Calculated properties

DFT-r2SCAN gives V_Si near the interface of Si0.5Ge0.5 grown pseudomorphically on Si(001) (3.4 Å into Si from interface 1, 4-fold Si-coordinated site) (remark: one site in one model; one charge is only metastable; the same calculation in HSE06 missed its lab check) an E(+2/+1) − EV, with EV of Si0.5Ge0.5 of -0.45 eV and an E(+1/0) − EV, with EV of Si0.5Ge0.5 of -0.33 eV.